CuZn6Be6InS14 [R3] by r²SCANh -> volume per atom 17.5 Å^3/atom